DFT results

r2SCAN run on tetragonal Zn2Ni5Fe (I4/mmm, no. 139) (remark: metallic, and in good metals electrons carry most of the heat) finished: K/G = 2.16, speed of sound (longitudinal) = 5.81 km/s, shear-wave speed cs = 3.11 km/s, average elastic wave velocity vm = 3.47 km/s, Debye temperature TD = 461 K, minimum lattice thermal conductivity = 1.3 W/(m·K)
r2SCAN+rVV10 run on monoclinic Sn2AgBrCl4 (C2/m, no. 12) finished: average volume per atom = 24.8 Å³/atom
r2SCAN+rVV10 run on orthorhombic Cs2SbAs2 (Fmmm, no. 69) finished: calculated Eg^dir (with SOC) = 0.48 eV
r2SCAN shifted to the HSE06 gap run on TbDyAg2S4 (Cmm2) finished: static refractive index n(0) = 2.58, ε∞ = 6.67, refractive index at 589 nm = 2.78, double refraction at long wavelengths = 0.084, birefringence at 589 nm = 0.081, lowest photon energy with direct absorption coefficient α_dir ≥ 1 μm⁻¹ = 2.75 eV
r2SCAN run on La3Cu3Al8 (Immm) finished: intraband plasma frequency = 2.81 eV, square root of the mean-square Fermi velocity = 3.73 ×10⁵ m/s, ρ0 × λ = 25.0 ×10⁻¹⁶ Ω m², smallest intraband plasma frequency = 2.15 eV, maximum plasma frequency = 3.28 eV, ρ0λ along the best axis = 18.2 ×10⁻¹⁶ Ω m²
r2SCAN+rVV10 run on triclinic C18H17Cl2NO5 (P1, no. 1) finished: electron effective mass mn* (density of states) = 4.3 m_e, conduction band effective density of states Nc at room temperature = 2.2e+20 cm⁻³, CB1–CB2 separation = 1.78 eV, hole effective mass = 2.0 m_e, valence-band density-of-states effective mass = 2.8 m_e, NV (300 K) = 1.2e+20 cm⁻³
r2SCAN run on orthorhombic SnNb2Ti (Ama2, no. 40) finished: E_form = -0.26 eV/atom
r2SCAN shifted to the HSE06 gap run on cubic FeMnNbSi (F-43m, no. 216) finished: direct absorption coefficient at 589 nm = 8.6 per μm, ideal PCE at 0.5 μm absorber thickness (direct transitions only) = 13.4 %
r2SCAN+U run on monoclinic CuBa2F6 (C2/m, no. 12) finished: mean atoms-in-molecules (AIM) basin volume for Ba = 22.1 Å³, mean atoms-in-molecules (AIM) basin volume for Cu = 8.9 Å³, mean atoms-in-molecules (AIM) basin volume for F = 13.0 Å³
HSE06 run on monoclinic C9H14Cl2OTi (P21, no. 4) finished: calculated VBM–CBM gap = 3.93 eV
r2SCAN+rVV10 run on tetragonal ZnSrBr4 (I41/a, no. 88) finished: mean atoms-in-molecules (AIM) basin volume for Sr = 19.3 Å³, mean atoms-in-molecules (AIM) basin volume for Zn = 12.9 Å³, mean atoms-in-molecules (AIM) basin volume for Br = 36.1 Å³
r2SCAN run on tetragonal Rh4Ca2GeSb3 (P-4m2, no. 115) finished: reflectance (λ = 450 nm) = 40 %, reflectance (λ = 550 nm) = 47 %, reflectance (λ = 633 nm) = 58 %, reflectance (λ = 650 nm) = 59 %
r2SCAN run on tetragonal RuMgY2C (P4/mmm, no. 123) finished: E_form = -0.38 eV/atom
r2SCAN+rVV10 shifted to the HSE06 gap run on cubic BiNaFr2Br6 (Fm-3m, no. 225) finished: lowest photon energy with direct absorption coefficient α_dir ≥ 10 μm⁻¹ = 4.23 eV, direct absorption coefficient at 589 nm = 0.00 per μm, ideal PCE at 0.5 μm absorber thickness (direct transitions only) = 0.0 %
HSE06 run on orthorhombic NiBaSi (Pnma, no. 62) finished: calculated VBM–CBM gap = 0.00 eV
r2SCAN shifted to the HSE06 gap run on orthorhombic PtAc4LiO8 (Cmmm, no. 65) finished: calculated absorption onset energy minus bandgap = 0.08 eV, lowest photon energy with direct absorption coefficient α_dir ≥ 10 μm⁻¹ = 1.92 eV, direct absorption coefficient at 589 nm = 4.8 per μm, ideal PCE at 0.5 μm absorber thickness (direct transitions only) = 26.4 %